First-principles data

- a-Ta2O5 with a surface OH coverage of 4.7 per nm², reaction Mo(cht)(CO)3 → Mo(cht)(CO)2* + CO (Mo(cht)(CO)3 = tricarbonyl(cycloheptatriene)molybdenum), simulation cell cross-section 1.27 nm²: r2SCAN+rVV10 (remark: one patch of a glass that a learned potential made; other bonds change too; the slab has a lower form) Bader charge on the reacting O atom in the transition state -1.25 e, Bader charge on the reacting Mo atom in the transition state 1.50 e, Bader charge on the reacting C atom in the transition state 1.08 e